r2SCAN gives the 197Au Mössbauer spectrum of Nb4Au2CN in P-3m1 a quadrupole splitting (Au) of -3.86 mm/s, a field gradient Vzz (Au) of -36.4 ×10²¹ V/m² and a field gradient's asymmetry (Au) of 0.00. r2SCAN gives the 197Au Mössbauer spectrum of Nb3AuC in Cmcm a quadrupole splitting (Au) of 3.22 mm/s, a field gradient Vzz (Au) of 28.0 ×10²¹ V/m² and a field gradient's asymmetry (Au) of 0.73. r²SCAN with HSE06 band edges gives substitutional La on the Ba site in beta-barium hexafluorozirconate (in the growth that favours it most) (remark: further charges may be stable) a formation energy with Fermi level in mid gap of -1.84 eV. r²SCAN + SOC gives Ba<sub>4</sub>Bi<sub>2</sub>N in I4/mmm, no. 139 an orbital moments (spins along c, N) of -0.021 μB and an orbital moments (spins along a, N) of -0.005 μB. r2SCAN gives the 197Au Mössbauer spectrum of Y3AuIn3Ge2 in P-62m a quadrupole splitting (Au) of -0.76 mm/s, a field gradient Vzz (Au) of -7.20 ×10²¹ V/m² and a field gradient's asymmetry (Au) of 0.00. r2SCAN predicts that the 197Au Mössbauer effect in AuSc<sub>2</sub>Se in Cmcm, no. 63 has a quadrupole splitting (Au) of -2.82 mm/s, a field gradient Vzz (Au) of -24.5 ×10²¹ V/m² and a field gradient's asymmetry (Au) of 0.73. r2SCAN gives the 193Ir Mössbauer effect in Ir<sub>3</sub>La<sub>2</sub>Si in R-3m, no. 166 a quadrupole splitting (Ir) of 3.49 mm/s, a field gradient Vzz (Ir) of 21.0 ×10²¹ V/m² and a field gradient's asymmetry (Ir) of 0.69. r²SCAN+rVV10 predicts that P-43m Cu3VS4(110) on P63/mmc WS2(0001) has a work of separation of 0.33 J/m². HSE06 predicts that interstitial F in zinc-blende InP in F-43m has a transition level above valence band (+1/-1) of 0.26 eV and a transition level below conduction band (+1/-1) of 1.15 eV. r²SCAN+rVV10 predicts that Ca<sub>6</sub>PtSb<sub>2</sub> in P-62m, no. 189 has a bulk modulus of 44 GPa. r²SCAN + SOC gives AlFeV in I4mm, no. 107 a magnetic anisotropy constant of 0.22 MJ/m³, a magnetic anisotropy energy of 0.027 meV per magnetic atom, a magnetic anisotropy field of 2.5 T, a magnetic hardness parameter of 2.36 and a bound on the energy product of 10 kJ/m³. HSE06 + SOC gives ordered GaAs<sub>0.25</sub>P<sub>0.75</sub> in P-43m, no. 215 a undoped Seebeck coefficient (900 K) of 28 μV/K.